First-principles data

[DFT-PBEsol] W₂MoSiGe₅ [C2] (remark: doubtful: it includes the strain energy of another functional's geometry): energy of mixing from W2MoSi6 and W2MoGe6 in the C222 structure = 15.64 meV/atom